r2SCAN+rVV10 run on AlInCdCl6 [P312, #149] finished: electron DOS mass mde = 0.67 m0, effective density of states in the conduction band at 300 K = 1.4e+19 per cm³, CB1–CB2 separation = 0.62 eV, effective hole mass = 0.79 m0, valence band DOS mass = 1.3 m0, effective density of states in the valence band at 300 K = 3.6e+19 per cm³
r2SCAN+rVV10 run on Al2CdTe3Se [P1, #1] finished: occupied Te 5p band center relative to the valence band maximum = -1.91 eV, Se 4p orbital occupancy per atom = 4.7, occupied Se 4p band center relative to the valence band maximum = -2.54 eV
r2SCAN+U run on inverse spinel Mn2NiO4 [Imma, #74] finished: effective density of states in the valence band at 300 K = 1.2e+20 per cm³, splitting between the top valence band and the next same-spin band = 0.15 eV, ΔE to VB top of opposite spin = 0.17 eV
r2SCAN run on Pd7Te4 [P2_12_12, #18] finished: ρλ along the worst axis = 32.6 ×10⁻¹⁶ Ω m²
r2SCAN run on RhTaO4 [I41md] finished: average QTAIM charge of Rh = 1.47 e, average QTAIM charge of Ta = 3.02 e, average QTAIM charge of O = -1.12 e
r2SCAN run on AlZnCa [Imm2, #44] finished: Zn 3d orbital occupancy per atom = 10, centroid of the occupied Zn 3d PDOS (EF = 0) = -7.39 eV, Al 3p orbital occupancy per atom = 3.3, centroid of the occupied Al 3p PDOS (EF = 0) = -2.11 eV
r2SCAN run on SrBa2Ge2 [P4/mbm, #127] finished: magnetic moment per atom = 0.00 μ_B/atom
r2SCAN run on PtSrBaO3 [C2/m, #12] finished: stiffness matrix element C44 = 39.4 GPa, stiffness matrix element C55 = 43.7 GPa, stiffness matrix element C66 = 49.9 GPa, stiffness matrix element C15 = 23.0 GPa, stiffness matrix element C25 = -0.5 GPa, stiffness matrix element C35 = 1.4 GPa